Compound; Symmetry; System; Method; Remark; Result
a-InGaZnO (In:Ga:Zn = 2:1:3); -; "12 O atoms (those within 4 Å of the defect) at an O vacancy holding one H (charge +1; as H on metal; the missing O was bonded to 4 In; nearest metals In at 2.1 Å, In at 2.2 Å, In at 2.4 Å, In at 2.7 Å and Zn at 3.0 Å)"; r²SCAN; "not checked against measurements; a learned potential made the glass; without the cell's charged background, about 0.2 eV higher per unit of positive charge"; mean initial-state O 1s binding-energy shift (relative to the same atoms without the defect) 0.21 eV
corundum (aluminum(III) oxide); -; Ag on the Al site (Ag_Al), N↑ − N↓ equivalent to 0 μB at q = +2 and 1 μB at q = +1; HISS; such values missed their lab check; "vertical emission energy if radiative (electron capture at charge +2) 7.14 eV; vertical photoionization energy (hole release from charge +2) 2.30 eV"
monoclinic zirconium(IV) oxide; -; Pd on the Zr site (Pd_Zr), overall spin moment 1 μB when the defect charge is -1, 0 μB when it is -2, metastable arrangement when it is -1; HSE06; -; "transition level above valence band (-1/-2) 1.84 eV; transition level below conduction band (-1/-2) 3.45 eV"
Al7BN8; Cm; Ag on the Al site (Ag_Al), at the 4b lattice site of an ordered alloy, with 4 nitrogen neighbours averaging 1.90 Å from the site, grown to favour this defect most, with silver at a chemical potential of 0 eV and aluminum at -2.23 eV, taking the pure elements as zero; r2SCAN with HSE06 band edges; "the host itself is unstable; the chemical potentials are unsure; an unsure finite-size correction; not checked against measurements"; "formation energy with Fermi level at valence band top (charge +4) 3.48 eV; formation energy with Fermi level at valence band top (charge +3) 2.84 eV; formation energy with Fermi level at valence band top (charge -4) 20.72 eV"
2H-aluminium nitride; -; C on the Al site (C_Al), overall spin moment 0 μB when the defect charge is -1, 1 μB when it is -2, metastable arrangement when it is -1; r²SCAN; "it has rearranged away from the named sites; one charge is never the lowest (negative U); one vibration describes it poorly; from an extrapolated curve; such values missed their lab check"; Huang Rhys factor (charge -2, from the geometry of charge -1) 55
O migration toward the Si-terminated (10-12) face of NbSi2 from below; -; 1.0 O/nm², most stable site at 2.15–4.3 Å depth → most stable site at depth ≤ 2.15 Å; BEEF-vdW on rescaled rev-vdW-DF2 geometries; "not checked against measurements; a lower route may have been missed; not the effective barrier, as the route passes a lower minimum that would trap the atom"; energy of the saddle point relative to the starting site (without zero-point energy) 0.66 eV
slab model of the tetragonal Hf0.5Zr0.5O2 (001) surface (P42/nmc, free-standing, 6 cation layers); -; Miller indices referred to a 3.6 × 3.6 × 5.2 Å cell, alternating Hf and Zr planes, under +1.5% biaxial strain, clean surfaces; PBEsol on r2SCAN+rVV10 geometries; "not checked against measurements; it may have no barrier to the lower form; only metastable"; "surface energy (mean of both faces, relative to the equally strained crystal) 1.32 J/m²; energy relative to the bulk monoclinic (P21/c) phase without strain 499.9 meV per cation; magnitude of the difference between its faces' vacuum levels 0.00 eV"
pre-reaction complex of the gas-phase ligand exchange SiH3F + BH3 → SiH4 + BH2F; -; spin-zero state; ωB97M-V//ωB97X-D3(BJ); not checked against measurements; enthalpy at 298 K relative to the separated reactants -61.9 kJ/mol
isolated Zr adatom on W(211); -; -; transition-state theory on RPBE with PBEsol's prefactor; the same calculation in r2SCAN+rVV10 missed its lab check on barriers; "rate per path of hopping in the second easiest direction (25 °C) 2.3e-32 s⁻¹; rate per path of hopping in the second easiest direction (100 °C) 1.8e-23 s⁻¹; rate per path of hopping in the second easiest direction (250 °C) 2.5e-13 s⁻¹; rate per path of hopping in the second easiest direction (400 °C) 1.1e-07 s⁻¹"
4H-carborundum; P63mc; complex formed by As on the Si site and P on the C site (As_Si–P_C), h site of C, k site of Si, net magnetization 0 μB in the +2 charge state and 1 μB in the +1 charge state, +2 charge state in a metastable structure; DD-r2SCAN; "the same atoms are lower as another defect; one charge is never the lowest (negative U); the pair isn't bound at some charges; such values missed their lab check"; "vertical photoionization energy (electron release from charge +1) 1.66 eV; vertical emission energy if radiative (hole capture at charge +1) 1.85 eV"
singly coordinated O bonded to one Si near the a-SiO2/monolayer MoS2 interface; -; 1.1 Å into the amorphous SiO2 from interface 2, total charge 0, reaction: O-H + H′2 → O-H′ + HH′; r2SCAN+rVV10; "one path at one site in one model; only H's modes are counted; the same calculation in HSE06 missed its lab check"; "zero-point correction to the forward barrier (with hydrogen) -0.016 eV; zero-point correction to the forward barrier (with deuterium) -0.011 eV; zero-point correction to the reverse barrier (with hydrogen) -0.010 eV; zero-point correction to the reverse barrier (with deuterium) -0.007 eV; zero-point correction to the reaction energy (with hydrogen) -0.006 eV; zero-point correction to the reaction energy (with deuterium) -0.004 eV"
reaction Ru(acac)2(CO)2* + H* → Ru(acac)(CO)2* + Hacac* on Ru(0001); -; Hacac: acetylacetone (enol), acac: acetylacetonate; harmonic transition-state theory on rev-vdW-DF2; "this method missed its lab check on barriers; a ligand is bound by another atom than usual; a lower path, on which other bonds change too, may exist; an H atom lies under the surface at this top, so a lower path may exist; only an estimate, as no saddle converged"; log10 of the backward rate constant in s⁻¹ (300 °C, per site at unit coverages) -3.7
α-cristobalite SiO2(101) surface with 4.9 single silanol groups per nm²; -; "band of the O-H stretch of weakly hydrogen-bonded OH bonded to Si (the higher in wavenumber of 2 such; one mode per cell) at the reacting site after the step O-H* + BCl3 → O-BCl2* + HCl, cell area 1.6 nm²"; rev-vdW-DF2; "such values missed their lab check in r2SCAN+rVV10; the product may have lower forms"; harmonic wavenumber 3616 cm-1
amorphous HfO2 with 6.7 OH/nm²; -; "band of the Hf-O stretch of OH bonded to Hf (mixed with the bend of OH bonded to Hf; 2 modes per cell) at the reacting site before the step O-H* + HfCl4 → O-HfCl3* + HCl, cell area 1.2 nm²"; r2SCAN+rVV10; "such values missed their lab check in r2SCAN+rVV10; one small patch, and a learned potential made the glass"; harmonic wavenumber (intensity-weighted mean) 567 cm-1
process TaF4(NCO)(g) + e⁻ → TaF3(NCO)(g) + F⁺(g) + 2e⁻; -; -; CCSD(T)//ωB97X-D3(BJ); not checked against measurements; thermochemical threshold energy at 0 K 23.28 eV
substitutional F at the O site in amorphous InGaZnO4 quenched at 3 K/ps; -; where the removed O had bonds to Zn (2.02 and 2.10 Å) and In (2.07 and 2.12 Å); HSE06; "a learned potential made the glass; not checked against measurements; one site in one model; includes a lasting rearrangement of the glass"; Fermi level, counted upwards from the conduction band minimum, at which the ion takes two electrons and parts into a neutral O vacancy and a distant ion (charge +1) 0.67 eV